crystal  space group  functional  states at the Fermi level [per eV per atom]
LaPtAl6 intermetallic  P4/mmm  DFT (r2SCAN)  0.22
CaPdAlGe2  I-4m2  DFT (r2SCAN)  0.21
thorium ruthenium boride ThRu3B2  P6/mmm  DFT (r2SCAN)  0.64
Ca2Ir2InSn3  Cm  DFT (r2SCAN)  0.39
scandium zirconium nitride Sc2ZrN3  P-3m1  DFT (r2SCAN)  0.16
La6RhSe5  C2/m  r2SCAN+rVV10  0.65
HfCu8In3 intermetallic  R3m  DFT (r2SCAN)  0.24
Sc3MnPt4 intermetallic  P4/mmm  DFT (r2SCAN)  0.50
NiPdVSe4  Imma  DFT (r2SCAN)  0.42
tantalum nickel arsenide Ta5Ni4As4  I4/m  DFT (r2SCAN)  0.39
Zr4IrAu  P4/mmm  DFT (r2SCAN)  0.59
titanium chromium gallium carbide TiCrGaC  P-6m2  DFT (r2SCAN)  0.26
SrAgSn3  Cmcm  DFT (r2SCAN)  0.30
Rh2MnIn  Fm-3m  DFT (r2SCAN)  0.33
Ca6Pt2Au intermetallic  Immm  DFT (r2SCAN)  0.35
CaAuAl intermetallic  Pnma  DFT (r2SCAN)  0.34
Hf4MnCu  P4/mmm  DFT (r2SCAN)  0.68
Remeika phase Yb3Co4Ge13  -  DFT (r2SCAN)  0.60
Y3WAl3Ge2  P-62m  DFT (r2SCAN)  0.33
Hf4C3S  P6_3/mmc  DFT (r2SCAN)  0.22
thulium magnesium germanide Tm2MgGe2  P4/mbm  DFT (r2SCAN)  0.24
Sr2RhIr3Ga4  P-4m2  DFT (r2SCAN)  0.35
PtGeSb  P2_1/c  DFT (r2SCAN)  0.019
HfZnGaAl intermetallic  Pmmm  DFT (r2SCAN)  0.22